ordered Hg0.5Zn0.5Te (I-42d) by r²SCAN -> formation energy -0.4 eV per atom
Li2PtSb (F-43m) by r²SCAN -> net magnetic moment 0.0 μB per atom
HfW2O8 (hafnium tungstate) (P213), temperature: 300 by Boltzmann equation in r²SCAN+U -> mean width of the phonons, as a share of their frequency, in r2SCAN+U at 300 K 10.3 %
tetragonal yttrium oxide chloride (P4/nmm) by r²SCAN -> net magnetic moment 0.0 μB per atom
La9Al5S21 (R3), (10-11) face by r²SCAN -> surface energy 0.7 J/m²
Sc3B3N (C2/m) by PBEsol -> density 3.85 g/cm³, energy above competing phases 41 meV/atom, states at Fermi level 0.34 per eV per atom
ZnBeS2 (P-4m2), (100) surface by r²SCAN+rVV10 -> surface energy 0.8 J/m²
Zn2AlAsSe2 (Cmc21) by r²SCAN+rVV10 -> shear modulus 33 GPa, Young's modulus 85 GPa